Simulation summary

Within RPBE, Ni at the Σ11 (332)[1-10] symmetric tilt grain boundary in fcc Cu (one solute atom per 1.20 nm²) (remark: the same calculation in r2SCAN missed its lab check) is found to have a min E_seg vs. substitutional solute in bulk Cu (E_seg < 0: segregation favored) of 0.00 eV.